DFT results

Stillinger-Weber (force field) predicts that Cd3Se2Te in P3m1 has a volume of 30 Å³/atom. HSE06 predicts that AgCuHgS4Si in I-4 has a calculated band gap of 1.6 eV.